We ran DFT-r2SCAN on the (110) facet of Mn<sub>2</sub>FeAl<sub>3</sub> (space group P4/mmm) (8.0 Å film) (remark: doubtful) and found that its work function Φ is 4.70 eV.
We ran PBEsol+SOC on the (11-20) facet of AlB2-type UB<sub>2</sub> (10.7 Å film) and found that its work function Φ is 3.73 eV. When UB2 (P6/mmm) is measured, the work function is 3.3 eV (thermionic emission).
We ran r2SCAN+SOC on the (10-10) surface of La3Pt2CuIn3 (space group P-62m) (20.0 Å film) and found that its work function Φ is 2.77 eV.
When a film with its surfaces parallel to the (100) planes of MgScHf (about 8 Å thick, with Ag for the outermost Mg) is calculated with DFT (LDA), the work function Φ is 3.17 eV.
We ran DFT-PBEsol on the (001) facet of K<sub>2</sub>NbCl<sub>2</sub>Br<sub>4</sub> (space group C2/m) (17.7 Å film) (remark: doubtful: the cell may not be fully relaxed) and found that its work function Φ is 4.09 eV.
We ran rVV10 on a 2D sheet of Nb<sub>2</sub>CSTe (space group P3m1) (2 layers) (remark: doubtful) and found that its work function Φ is 5.97 eV.
When the (010) facet of SrRhBi (space group P2<sub>1</sub>/m) (9.0 Å film) is calculated with SG4, the work function Φ is 3.74 eV.
When the (10-10) facet of ReO<sub>3</sub> (space group P6/mmm) (6.2 Å film) is calculated with DFT-PBEsol, the work function Φ is 6.36 eV. When ReO3 (Pm-3m) is measured, the work function is 6.75 eV (film, polycrystalline).
When the (10-10) facet of α-NiS (8.8 Å film) is calculated with DFT-r2SCAN, the work function Φ is 5.48 eV.
We ran r2SCAN+D3(BJ)-ATM on the (110) surface of MgLa2Zn (space group Fm-3m) (8.0 Å film) and found that its work function Φ is 3.25 eV.
We ran DFT-PBEsol on the (10-11) facet of Co<sub>5</sub>Ge<sub>3</sub> (space group P6<sub>3</sub>/mcm) (3.7 Å film) and found that its work function Φ is 4.73 eV.
When the (010) surface of LiP (space group P21/c) (12.3 Å film) is calculated with r2SCAN+rVV10, the work function Φ is 4.37 eV.